Computed values

When the (30-34)[1-210] symmetric tilt grain boundary in hcp Re is calculated with r²SCAN (remark: not checked against measurements), the work of cleaving the perfect crystal on the boundary's planes is 7.23 J/m². When AlH2Br adsorbed on W(110) is calculated with detailed balance with unit sticking on r²SCAN+rVV10//rev-vdW-DF2 (remark: the same calculation in rev-vdW-DF2 missed its lab check on binding energies; some starts fell apart, so it may be short-lived), the log10 of the desorption rate constant in s⁻¹ (200 °C) is -23.9, the log10 of the desorption rate constant in s⁻¹ (300 °C) is -16.8 and the log10 of the desorption rate constant in s⁻¹ (400 °C) is -11.9. When a Cl atom (in Cl4Mo; bonded to Mo, and to Al of the surface; one of 2 alike) of the adsorbed product of the step MoCl5 → MoCl4* + Cl* on bare Al(111) (coverage 0.91 per nm²) is calculated with r²SCAN on r²SCAN+rVV10 geometries (remark: the product may have lower forms), the Bader charge of Cl (ground state) is -0.74 e, the Bader charge of Cl (with the core hole, counting its charge) is -0.11 e and the adsorbate's gain of Bader electrons with the core hole (which overstates the charge transfer) is 0.56. When a Ga atom (bonded to 4 O at 1.83 to 1.87 Å) in underdense amorphous InGaZnO4 of density 4.75 g/cm³ (defect-free, quenched sample 3) is calculated with LAK on r²SCAN geometries (remark: such values missed their lab check; a learned potential made the glass), the quadrupole coupling C_Q of ⁷¹Ga is -11.2 MHz. We ran B2GP-PLYP-D3(BJ)//ωB97X-D3(BJ) on gas-phase dissociative electron capture by Rh(NH2)(OAc)2 to give OAc and the rearranged Rh(NH2)(OAc)⁻ anion (remark: not checked against measurements) and found that its thermochemical threshold energy at 0 K is 1.56 eV. We ran scalar-relativistic r²SCAN on an isolated neutral Mg–Si atom pair (lowest electronic state found, spin-unrestricted) and found that its expectation value of S² (0.35 Å apart) is 0.41, its expectation value of S² (0.4 Å apart) is 0.66, its expectation value of S² (0.45 Å apart) is 0.71, its expectation value of S² (0.5 Å apart) is 0.44, its expectation value of S² (0.6 Å apart) is 0.00 and its expectation value of S² (0.7 Å apart) is 0.00. When Si-terminated fluorite CoSi2(111) under a thin melt-quenched SiC layer (layer of 44 atoms per nm², mean of 2 samples, cut with its top layer 0.77 Å above the next (Co) layer, 147 Å² surface cell) is calculated with PBEsol + Boltzmann transport (remark: the same calculation in r2SCAN missed its lab check on pure metals; a learned potential made the layer), the diffuseness 1 - p of electron scattering (share of drift momentum lost, 0 if specular) is 0.843 and the added resistivity times thickness per surface of a thick film is 15.66 μΩ cm nm. We ran r²SCAN on an O atom (bonded to 4 In; 3.00 Å from the defect) at an O vacancy holding one H (charge +1; as H on metal; the missing O was bonded to 4 In; nearest metals In at 2.1 Å, In at 2.2 Å, In at 2.3 Å, In at 2.6 Å and In at 3.5 Å) in amorphous multicomponent oxide with In, Ga and Zn cations in a mole ratio of 10:1:1 (remark: not checked against measurements; a learned potential made the glass; without the cell's charged background, about 0.2 eV higher per unit of positive charge; with the core hole its sign may differ) and found that its initial-state O 1s binding-energy shift (relative to its element's mean in the defect-free film) is 0.14 eV and its initial-state O 1s binding-energy shift (relative to the same atom without the defect) is 0.01 eV. We ran optB88-vdW//rev-vdW-DF2 on the cyclic adsorbate cyclo[CH2CH2CHCHCH] on an Ir(111) slab (remark: the same calculation in rev-vdW-DF2 missed its lab check) and found that its formation energy (against CH4(g) and H2(g)) is 3.58 eV. When SiI3CH3(a) → SiI2CH3(a) + I(a) on the Si-terminated (10-12) face of TaSi2 is calculated with harmonic transition-state theory on optB88-vdW//rev-vdW-DF2 (remark: the same calculation in rev-vdW-DF2 missed its lab check on barriers; the surface itself rearranges), the log10 of the backward rate constant in s⁻¹ (300 °C, per site at unit coverages) is -2.5. When a slab model of the monoclinic ZrO2 (011) surface (P21/c, free-standing, 8 cation layers) (with 2 H2O taken up on each face per 38 Å² cell) is calculated with r²SCAN on r²SCAN+rVV10 geometries (remark: not checked against measurements), the energy relative to the bulk monoclinic (P21/c) phase and free H2O at 0 K is 44.1 meV per cation. We ran LAK on r²SCAN geometries on an H atom (neighbours Zn at 1.79 Å (which has 5 O); nearest O at 2.39 and 2.60 Å) with the most spin in its sphere at interstitial H (charge 0; as H on metal; nearest metals Zn at 1.8 Å, Ga at 2.8 Å, Zn at 2.9 Å, Zn at 3.0 Å and Zn at 3.2 Å) in amorphous multicomponent oxide with In, Ga and Zn cations in a mole ratio of 1:3:6 (remark: a learned potential made the glass; the structure isn't a minimum in HSE06; this form is never the stable one in HSE06) and found that its isotropic ¹H hyperfine coupling is 1140 MHz, its principal ¹H hyperfine value (smallest in size) is 1138 MHz, its principal ¹H hyperfine value (middle in size) is 1140 MHz and its principal ¹H hyperfine value (largest in size) is 1142 MHz. When a Ga atom (bonded to 5 O at 1.84 to 2.32 Å) in amorphous In-Ga-Zn oxide (In:Ga:Zn = 1:2:1) (defect-free, quenched sample 3) is calculated with LAK on r²SCAN geometries (remark: such values missed their lab check; a learned potential made the glass), the quadrupole coupling C_Q of ⁷¹Ga is -15.7 MHz. We ran transition-state theory on r²SCAN+rVV10 on the reaction N-H* + MoO2Cl2 → N-MoO2Cl* + HCl on TiN(111), with a full layer of NH in the places of the next N (0.93 nm² cell, gas at 10 Pa) (remark: this method missed its lab check on sticking probabilities; crowded by its periodic images; the adsorbed molecule is an ion) and found that its log10 of the net rate per site in s⁻¹, ignoring competing reactions (150 °C) is -2.6, its log10 of the net rate per site in s⁻¹, ignoring competing reactions (250 °C) is -1.6, its log10 of the net rate per site in s⁻¹, ignoring competing reactions (350 °C) is -1.5 and its log10 of the net rate per site in s⁻¹, ignoring competing reactions (450 °C) is -1.3. We ran r²SCAN on a sodium dopant on an indium site in c-In2O3 (charge 0, on the In site with 6 O at 2.13 to 2.23 Å) (remark: such values missed their lab check, which had only other elements) and found that its initial-state In 3d binding-energy shift from the perfect crystal (mean over 4 atoms 3.2 Å from the defect's centre) is -0.23 eV, its initial-state In 3d binding-energy shift from the perfect crystal (mean over 2 atoms 3.4 Å from the defect's centre) is 0.18 eV and its initial-state In 3d binding-energy shift from the perfect crystal (one atom 3.9 Å from the defect's centre) is -0.17 eV. We ran r²SCAN+rVV10 on the etch step (*O)3SiF + HCl(g) → (*O)2SiClF + *OH (HCl breaking the Si-O back bond) on amorphous SiO2 surface with 1.4 free OH/nm² (at the Si that starts bonded to F at 1.58, O at 1.62, O at 1.64 and O at 1.66 Å, whose 1.66 Å bond breaks, 1.45 nm² cell) (remark: one patch of a glass that a learned potential made; one site of one small amorphous model; the surface is metastable, as it has a lower form; charges from the smooth valence density) and found that its total Bader charge of the atoms that came from the gas (at the transition state) is -0.05 e and its total Bader charge of the atoms that came from the gas (with the products adsorbed) is -0.09 e. When the gas-phase dissociative electron attachment e⁻ + Mo(NtBu)2H → Mo(NtBu)H + NtBu⁻ is calculated with B2GP-PLYP-D3(BJ)//ωB97X-D3(BJ) (remark: not checked against measurements; the double hybrid and the other functionals disagree), the thermochemical threshold energy at 0 K is 5.15 eV. When a free-standing (001) film of 6 cation layers cut from polar orthorhombic (Pca21) Hf0.5Zr0.5O2 (polar axis c, Hf and Zr in alternate planes, with 1 × (O replaced by 2 F) on each face per 26 Å² cell, faces named by its polarization as cut) is calculated with r²SCAN+rVV10 (remark: not checked against measurements; the film left that phase as it relaxed, and what it became depends on the search), the effective coordination number in cation layer 1 (counted from the polarization's positive face) is 6.1, the effective coordination number in cation layer 2 (counted from the polarization's positive face) is 6.7, the effective coordination number in cation layer 3 (counted from the polarization's positive face) is 6.7, the effective coordination number in cation layer 4 (counted from the polarization's positive face) is 6.7, the effective coordination number in cation layer 5 (counted from the polarization's positive face) is 6.6 and the effective coordination number in cation layer 6 (counted from the polarization's positive face) is 6.1. We ran harmonic transition-state theory on RPBE//rev-vdW-DF2 on the surface reaction CH4_ads → CH3_ads + H_ads on Rh(111) with 4.0 × 10¹⁴ cm⁻² of preadsorbed CH (1.01 nm² cell) and found that its log10 of the forward rate constant in s⁻¹ (200 °C) is 2.3, its log10 of the forward rate constant in s⁻¹ (300 °C) is 3.7, its log10 of the forward rate constant in s⁻¹ (400 °C) is 4.8, its log10 of the backward rate constant in s⁻¹ (300 °C, per site at unit coverages) is 8.8 and its log10 of the reaction probability per collision from the gas (300 °C, if the layer doesn't block it) is -9.7. When hexagonal Pd2Ge (P-62m) (r2SCAN structure) is calculated with HSE06 + Boltzmann transport with a constant mean free path (remark: not checked against measurements), the transverse orbital magnetoresistance Δρ/ρ (averaged over three axes, with field times mean free path at 100 T nm) is 2.3 %, the transverse orbital magnetoresistance Δρ/ρ (averaged over three axes, with field times mean free path at 1000 T nm) is 53 %, the longitudinal orbital magnetoresistance Δρ/ρ (averaged over three axes, with field times mean free path at 100 T nm) is 0.71 % and the longitudinal orbital magnetoresistance Δρ/ρ (averaged over three axes, with field times mean free path at 1000 T nm) is 13 %. When the reaction Mo(CH2CHCH2)(Cp)* → Mo(CH2CHCH2)* + (Cp)* on Mo(110) is calculated with harmonic transition-state theory on optB88-vdW//rev-vdW-DF2 (remark: the same calculation in rev-vdW-DF2 missed its lab check on barriers; close to its periodic image, so may depend on the cell's size; DFT didn't follow the whole path), the log10 of the forward rate constant in s⁻¹ (200 °C) is 3.2, the log10 of the forward rate constant in s⁻¹ (300 °C) is 4.8, the log10 of the forward rate constant in s⁻¹ (400 °C) is 6.0 and the log10 of the backward rate constant in s⁻¹ (300 °C, per site at unit coverages) is 4.0. We ran PBEsol on r²SCAN+rVV10 geometries on Mg_Al at the 180° (21-30) domain wall in wurtzite AlN (an IDB* with a kink every 2½ cells, whose step moves those kinks, at +2% biaxial strain across the polar axis, charge -1, one defect per 82 Å² of wall) (remark: not checked against measurements; uncorrected for its images' field, which can attract the wall) and found that its barrier for the wall to step through the defect (easier direction) is 0.642 eV, its barrier for the wall to step through the defect (harder direction) is 0.648 eV, its highest overall climb for the wall to pass the defect (easier direction) is 0.855 eV and its highest overall climb for the wall to pass the defect (harder direction) is 0.922 eV. When CH3NCO* dissociation into CH3N* and CO* on Ru(10-11) is calculated with harmonic transition-state theory on r²SCAN+rVV10//rev-vdW-DF2 (remark: the same calculation in rev-vdW-DF2 missed its lab check on barriers), the log10 of the forward rate constant in s⁻¹ (200 °C) is 9.1, the log10 of the forward rate constant in s⁻¹ (300 °C) is 9.9, the log10 of the forward rate constant in s⁻¹ (400 °C) is 10.4, the log10 of the backward rate constant in s⁻¹ (300 °C, per site at unit coverages) is -2.3 and the log10 of the reaction probability per collision from the gas (300 °C) is 0.0. We ran RPBE//r²SCAN+rVV10 on the ligand transfer F* + AlCl(CH3)2 → Cl* + AlF(CH3)2, which hands Cl to a top Ca atom (originally bonded to 7 F) on CaF2 (111) surface (1.52 nm² cell) (remark: not checked against measurements) and found that its adsorption energy before reaction (negative if bound) is -0.60 eV, its reaction energy (from the separated reactants to the separated products) is -0.20 eV, its reaction energy (from the separated reactants to the adsorbed products, before desorption) is -1.01 eV and its desorption energy of the gaseous product is 0.81 eV.